DFT results

extra indium atom in a low-density model of amorphous SiO2, charge 0 e, most stable site in each amorphous cell, cell-averaged / r2SCAN meta-GGA (remark: this method missed its lab check; the glass is a bond-switching model) / distance from In to its nearest atom: 3.13 Å
Si (Fd-3m, no. 227), substitutional In on the Si site at the interstitial-type Frank partial dislocation, Burgers vector 1/3⟨111⟩, line along ⟨110⟩, fault plane (111), core structure: 5/7 ring, with every atom fourfold, one defect per 15.4 Å of line / r2SCAN meta-GGA / distance from In to its nearest atom (at the core, charge -1): 2.56 Å / Löwdin charge of In (at the core, charge -1): -0.05 e / distance of its best site from the core's centre (charge -1): 3.6 Å / excess Voronoi volume of its best site in the clean core (charge -1): 10.2 %
borosilicate glass with 4 B per 15 Si and one extra In atom, charge +2 e, most stable site in each amorphous cell, cell-averaged / r2SCAN meta-GGA (remark: this method missed its lab check; the glass is a bond-switching model) / distance from In to its nearest atom: 2.32 Å